First-principles data

Compound  Space group  Method  Remark  Result
Sc2MgAu3  P-3m1  r²SCAN  -  unscreened plasma energy of the conduction electrons 4.68 eV; smallest eigenvalue of the unscreened plasma frequency tensor 4.37 eV; first (lowest) plasmon energy 11.74 eV; plasmonic FOM (−Re ε/Im ε) at 633 nm 0.87; solar absorptance of an opaque sample 34 %; daylight transmission at 10 nm thickness 50 %
MoFr₃F₈  I-42m  r2SCAN+U  -  absolute local spin moment on Mo including SOC 0.61 Bohr magnetons; total spin magnetization with SOC 1.00 μB per formula unit
AgSr₂Br₅  C2/c  r2SCAN+rVV10  -  energy above the ground-state hull 0.0 meV atom⁻¹; energy of cohesion 3.74 eV per atom; mass density 4.84 g/cm^3
NiDyGe₂  Cmcm  r²SCAN  -  mean imaginary part of the interband dielectric function from 800 to 2500 nm 27
NiV2Se6  C2/m  r2SCAN+rVV10  -  Drude plasma frequency 1.95 eV; rms Fermi velocity ⟨v_F²⟩^(1/2) 3.30 ×10⁵ m/s; ρ0λ product 46.0 ×10⁻¹⁶ Ω m²; lowest plasma frequency ωp 0.58 eV; ħω_p (max) 3.05 eV; ρ0λ along the best axis 20.5 ×10⁻¹⁶ Ω m²
Ni₁₂BaB₆  R-3m  r²SCAN  -  imaginary part of the interband dielectric function at 0.5 eV 79; imaginary part of the interband dielectric function at 0.75 eV 53; imaginary part of the interband dielectric function at 1 eV 43; imaginary part of the interband dielectric function at 1.25 eV 28; imaginary part of the interband dielectric function at 1.5 eV 25; imaginary part of the interband dielectric function at 2 eV 16
MoNb₄Ta₃  P4/mmm  r²SCAN  -  volume 17.7 Å^3/atom
Ta6Cr3Fe3C2  Imm2  r²SCAN  -  saturation magnetization 0.38 T; spin polarization at the Fermi level 76 %
Tc2H  P-3m1  r²SCAN  -  Vzz(Tc) -2.56 ×10²¹ V/m²; technetium electric field gradient (EFG) asymmetry parameter 0.00; absolute value of the nuclear quadrupole coupling constant of technetium 8.00 MHz; maximum technetium nuclear quadrupole resonance (NQR) frequency 1.33 MHz; Vzz(H) -0.06 ×10²¹ V/m²; hydrogen electric field gradient (EFG) asymmetry parameter 0.00
Nb₂MnS₆  C2/m  r2SCAN+rVV10 shifted to the HSE06 gap  -  computed absorption onset relative to the band gap 0.35 eV; direct-transition absorption onset at α = 10 × 10⁴ cm⁻¹ 0.77 eV; optical absorption coefficient for vertical transitions at a wavelength of 589 nm 24 per μm; maximum theoretical PV efficiency for a 0.5-micrometer-thick absorber (direct absorption only) 0.2 %
Au₃AgBa₂Ge₄  P-4m2  r²SCAN  metallic, and in good metals electrons carry most of the heat  bulk/shear modulus ratio 2.26; longitudinal wave velocity 3.54 km/s; shear sound velocity 1.87 km/s; Debye sound velocity vD 2.09 km/s; Debye temperature (ΘD) 219 K; minimum lattice contribution to the thermal conductivity 0.50 W m⁻¹ K⁻¹
Pt3Ag3Au  P63/m  r²SCAN  -  imaginary part of the interband dielectric function at 0.5 eV 97; imaginary part of the interband dielectric function at 0.75 eV 68; imaginary part of the interband dielectric function at 1 eV 48; imaginary part of the interband dielectric function at 1.25 eV 37; imaginary part of the interband dielectric function at 1.5 eV 27; imaginary part of the interband dielectric function at 2 eV 17
Ti₁₀Si₇  P-31m  r²SCAN  -  minimum titanium–silicon bond distance d_min 2.43 angstrom; distance between nearest titanium atoms 2.61 angstrom
Ag₃BaTe₃  P6₃/m  r2SCAN+rVV10  -  worst-axis ρ0λ 58.2 ×10⁻¹⁶ Ω m²
In₂PtPd₃La₂  P3m1  r²SCAN  -  average QTAIM charge of La 1.56 e; average QTAIM charge of Pd -0.84 e; average QTAIM charge of Pt -1.30 e; average QTAIM charge of In 0.34 e
K₄IO₆  R-3c  r²SCAN  -  density of states at the Fermi level with spin-orbit coupling 0.52 per eV per atom
ordered Mg₀.₇₅Zn₀.₂₅Br₂  R-3m  r2SCAN+rVV10  -  hole effective mass in the ab plane 4.5 mₑ; hole effective mass along the c axis 1.6 mₑ
NiCr₃  Pm-3n  r²SCAN  -  orbital-resolved DOS at EF for Cr 3d (eV⁻¹ per Cr atom) 0.60; orbital-resolved DOS at EF for Ni 3d (eV⁻¹ per Ni atom) 0.43
C₈H₁₂N₂O₈Zn  P2₁/c  r2SCAN+rVV10 shifted to the HSE06 gap  -  n (λ = 589 nm, E nearly ⊥ ab) 1.56; n (E ∥ b, λ = 589 nm) 1.86; refractive index for 589 nm light polarised at an angle of 9° to the a-axis 1.89
Zn₃Rh₂Ni  P-3m1  r²SCAN  -  elastic stiffness constant C11 312 GPa; elastic stiffness constant C12 136 GPa; elastic stiffness constant C13 113 GPa; elastic stiffness constant C33 336 GPa; elastic stiffness constant C44 62.5 GPa; elastic stiffness constant C14 31.6 GPa
GaVNb₆  Pm-3  r²SCAN  -  d ln M/d ln V 4.17; K 171 GPa
C₃H₁₀Br₃NSn  P2₁  r2SCAN+rVV10  -  elastic stiffness constant C44 7.1 GPa; elastic stiffness constant C55 6.9 GPa; elastic stiffness constant C66 3.8 GPa; elastic stiffness constant C15 0.6 GPa; elastic stiffness constant C25 0.6 GPa; elastic stiffness constant C35 -1.6 GPa
C₁₁H₁₁CaNO₇  P-1  r2SCAN+rVV10  -  minimum oxygen–hydrogen bond distance d_min 0.99 angstrom; minimum carbon–hydrogen bond distance d_min 1.08 angstrom; minimum carbon–oxygen bond distance d_min 1.24 angstrom; minimum carbon–nitrogen bond distance d_min 1.33 angstrom; distance between nearest carbon atoms 1.39 angstrom; minimum calcium–oxygen bond distance d_min 2.28 angstrom
C10H20CdN10O10  P-1  r2SCAN+rVV10  -  VB1–VB2 splitting 0.14 eV